[r²SCAN] wurtzite MgTe in #186, neutral interstitial hydrogen atom (H_{i}), 36-atom simulation cell, Te-rich chemical potentials: formation energy = 2.41 eV
[GGA-PBEsol] In2AgNa3 in #227, neutral sodium-on-indium antisite (Na_{In}), 24-atom supercell, elemental reference states (remark: doubtful): formation energy = 0.57 eV
[LDA] ordered CdTe0.5Se0.5 in #115, neutral vacant tellurium site (Va_{Te}), 32-atom supercell, elemental reference states (remark: doubtful: it includes the strain energy of another functional's geometry): formation energy = 2.85 eV
[PET-MAD-S 1.6+D3(BJ) (machine-learned potential)] Ga2Al3P5 in Imm2, neutral P-on-Ga antisite, 30-atom cell, from the pure elements: formation energy = 2.48 eV
[PBE+D2] CaB6 in #221, neutral boron interstitial (B_{i}), 56-atom simulation cell, B-rich chemical potentials (remark: doubtful: it includes the strain energy of another functional's geometry): formation energy = 3.57 eV
[GGA-PBEsol] HfO2 in P42/nmc, neutral O vacancy, under -3% of biaxial strain in the (001) plane, 24-atom cell, O-rich (remark: doubtful): formation energy = 6.05 eV
[PET-OMat-S (machine-learned potential)] InBiO3 in #155, neutral bismuth-on-indium antisite (Bi_{In}), 30-atom supercell, elemental reference states: formation energy = 0.85 eV
[MACE-MPA-0 (machine-learned potential)] ordered Si0.5Sn0.5 in #156, neutral silicon-on-tin antisite (Si_{Sn}), 36-atom simulation cell, Si-rich chemical potentials: formation energy = 0.21 eV
[GGA-PBEsol] GeSi2N4 in #11, neutral vacant nitrogen site (Va_{N}) (site 1 of 4), 28-atom supercell, elemental reference states: formation energy = 4.48 eV
[revPBE+D3(BJ)] Al4Ba in #139, neutral vacant barium site (Va_{Ba}), biaxially strained by +1.5% in the (001) plane, supercell of 25 atoms, aluminum-rich (remark: doubtful: it includes the strain energy of another functional's geometry): formation energy = 3.03 eV
[GGA-PBEsol] Ge3Si11 in #160, neutral vacant silicon site (Va_{Si}) (site 7 of 11), 42-atom simulation cell, Ge-rich chemical potentials: formation energy = 2.44 eV
[r²SCAN] ThNa2F6 in #189, neutral interstitial oxygen atom (O_{i}), 27-atom supercell, elemental reference states: formation energy = 2.51 eV
[r²SCAN] FeSbO4 in Cmmm, neutral O vacancy (next to 2 Fe and 1 Sb), 24-atom cell, from the pure elements (remark: doubtful: it includes the strain energy of another functional's geometry): formation energy = 3.46 eV
[MACE-MPA-0 (machine-learned potential)] 3C-SiC in #216, neutral vacant carbon site (Va_{C}), 54-atom simulation cell, C-rich chemical potentials: formation energy = 3.16 eV
[r²SCAN] Al5GaP6 in #156, neutral vacant aluminum site (Va_{Al}) (site 5 of 5), 36-atom supercell, elemental reference states (remark: doubtful: it includes the strain energy of another functional's geometry): formation energy = 5.63 eV
[GGA-PBE] ordered W0.5Mo0.5Se0.5Te1.5 in #156, neutral molybdenum-on-tellurium antisite (Mo_{Te}) (site 2 of 3), 24-atom supercell, elemental reference states (remark: doubtful: it includes the strain energy of another functional's geometry): formation energy = 3.40 eV
[GGA-PBE] half-Heusler SnCuMg, neutral interstitial boron atom (B_{i}), 24-atom supercell, elemental reference states (remark: doubtful): formation energy = 2.85 eV
[GGA-PBEsol] ordered Mg0.5Zn0.5Te in #156, neutral vacant magnesium site (Va_{Mg}), 36-atom supercell, elemental reference states: formation energy = 3.38 eV
[r²SCAN] ordered LiTa0.5Nb0.5O3 in #146, neutral vacant niobium site (Va_{Nb}), 40-atom supercell, elemental reference states: formation energy = 18.43 eV
[PET-OMAD-S (machine-learned potential)] Pb3SnSe4 in #221, neutral tin-on-selenium antisite (Sn_{Se}) (next to 4 Pb and 2 Sn), 32-atom supercell, elemental reference states: formation energy = 1.84 eV
[BLYP] L10 FePt, neutral interstitial hydrogen atom (H_{i}), 32-atom simulation cell, Pt-rich chemical potentials (remark: not the ground state; doubtful: it includes the strain energy of another functional's geometry): formation energy = 0.89 eV
[GGA-PBE] cubic Laves phase SrPd2 in Fd-3m, neutral H interstitial, 24-atom cell, Pd-rich (remark: doubtful: it includes the strain energy of another functional's geometry): formation energy = 0.17 eV
[PET-OMat-S (machine-learned potential)] ordered In0.5Ga0.5N in #156, neutral vacant nitrogen site (Va_{N}) (next to 1 Ga and 3 In), 32-atom supercell, elemental reference states: formation energy = 1.06 eV
[PET-OMat-S (machine-learned potential)] GaIn2PAs2 in #8, neutral vacant indium site (Va_{In}) (next to 3 As and 1 P), 36-atom supercell, elemental reference states: formation energy = 3.13 eV